First-principles data

- CaNiBN (space group P4/nmm): PBEsol ρel-ph (T = 300 K, lowest-resistivity direction) 31.07 μΩ cm, ρ_max/ρ_min over crystal directions 4.27, phonon-limited electrical resistivity at 77 K from the Ziman formula 2.73 μΩ cm, phonon-limited temperature coefficient of resistivity α (300 K) 0.48 % per K, electron momentum relaxation time at 300 K (Drude model) 21.1 fs, Drude plasma frequency ωp from PBEsol 2.36 eV
- IrRhLu2 (space group Fm-3m, #225): PBEsol ρel-ph (T = 300 K, lowest-resistivity direction) 4.81 μΩ cm, ρ_max/ρ_min over crystal directions 1.00, phonon-limited electrical resistivity at 77 K from the Ziman formula 0.93 μΩ cm, phonon-limited temperature coefficient of resistivity α (300 K) 0.35 % per K, electron momentum relaxation time at 300 K (Drude model) 61.6 fs, Drude plasma frequency ωp from PBEsol 4.06 eV
- NbScH4 (space group P4/mmm, #123): PBEsol ρel-ph (T = 300 K, lowest-resistivity direction) 18.49 μΩ cm, ρ_max/ρ_min over crystal directions 1.71, phonon-limited electrical resistivity at 77 K from the Ziman formula 3.05 μΩ cm, phonon-limited temperature coefficient of resistivity α (300 K) 0.41 % per K, electron momentum relaxation time at 300 K (Drude model) 21.2 fs, Drude plasma frequency ωp from PBEsol 3.28 eV
- Al2Ba2GeSi (space group Imm2, #44): PBEsol ρel-ph (T = 300 K, lowest-resistivity direction) 71.96 μΩ cm, ρ_max/ρ_min over crystal directions 3.66, phonon-limited electrical resistivity at 77 K from the Ziman formula 20.23 μΩ cm, phonon-limited temperature coefficient of resistivity α (300 K) 0.35 % per K, electron momentum relaxation time at 300 K (Drude model) 4.4 fs, Drude plasma frequency ωp from PBEsol 3.41 eV
- TiScGe (space group P4/nmm, #129): PBEsol ρel-ph (T = 300 K, lowest-resistivity direction) 34.45 μΩ cm, ρ_max/ρ_min over crystal directions 3.96, phonon-limited electrical resistivity at 77 K from the Ziman formula 5.35 μΩ cm, phonon-limited temperature coefficient of resistivity α (300 K) 0.38 % per K, electron momentum relaxation time at 300 K (Drude model) 13.9 fs, Drude plasma frequency ωp from PBEsol 2.77 eV
- scandium monoantimonide (ScSb) (space group P6_3/mmc, #194): PBEsol ρel-ph (T = 300 K, lowest-resistivity direction) 16.22 μΩ cm, ρ_max/ρ_min over crystal directions 1.50, phonon-limited electrical resistivity at 77 K from the Ziman formula 2.42 μΩ cm, phonon-limited temperature coefficient of resistivity α (300 K) 0.37 % per K, electron momentum relaxation time at 300 K (Drude model) 35.4 fs, Drude plasma frequency ωp from PBEsol 2.75 eV
- L12 Rh3Nb: PBEsol ρel-ph (T = 300 K, lowest-resistivity direction) 8.11 μΩ cm, ρ_max/ρ_min over crystal directions 1.00, phonon-limited electrical resistivity at 77 K from the Ziman formula 0.98 μΩ cm, phonon-limited temperature coefficient of resistivity α (300 K) 0.37 % per K, electron momentum relaxation time at 300 K (Drude model) 18.3 fs, Drude plasma frequency ωp from PBEsol 5.74 eV
- NiSrP (space group P6_3/mmc, #194): PBEsol ρel-ph (T = 300 K, lowest-resistivity direction) 15.43 μΩ cm, ρ_max/ρ_min over crystal directions 29.43, square-wire resistivity ρ (w = 8 nm, T = 300 K) 23.2 μΩ cm
- γ2′-CdAu: PBEsol ρel-ph (T = 300 K, lowest-resistivity direction) 5.55 μΩ cm, ρ_max/ρ_min over crystal directions 1.21, phonon-limited electrical resistivity at 77 K from the Ziman formula 1.45 μΩ cm, phonon-limited temperature coefficient of resistivity α (300 K) 0.34 % per K, electron momentum relaxation time at 300 K (Drude model) 10.1 fs, Drude plasma frequency ωp from PBEsol 8.79 eV
- ZrTeSe (space group P-3m1, #164): PBEsol ρel-ph (T = 300 K, lowest-resistivity direction) 53.12 μΩ cm, ρ_max/ρ_min over crystal directions 7.96, phonon-limited electrical resistivity at 77 K from the Ziman formula 13.70 μΩ cm, phonon-limited temperature coefficient of resistivity α (300 K) 0.35 % per K, electron momentum relaxation time at 300 K (Drude model) 10.0 fs, Drude plasma frequency ωp from PBEsol 2.56 eV
- CuTcSc2 (space group P4/mmm, #123): r2SCAN ρel-ph (T = 300 K, lowest-resistivity direction) 10.86 μΩ cm, ρ_max/ρ_min over crystal directions 2.45, r2SCAN electron-phonon resistivity at 77 K in the Ziman approximation 2.83 μΩ cm, r2SCAN phonon-limited TCR at 300 K 0.362 % per K, Drude relaxation time at 300 K (r2SCAN) 11.9 fs, Drude plasma frequency calculated with r2SCAN 4.78 eV
- Ti2SiC (space group P6_3/mmc, #194): PBEsol ρel-ph (T = 300 K, lowest-resistivity direction) 13.71 μΩ cm, ρ_max/ρ_min over crystal directions 1.09, phonon-limited electrical resistivity at 77 K from the Ziman formula 1.30 μΩ cm, phonon-limited temperature coefficient of resistivity α (300 K) 0.425 % per K, electron momentum relaxation time at 300 K (Drude model) 16.0 fs, Drude plasma frequency ωp from PBEsol 4.66 eV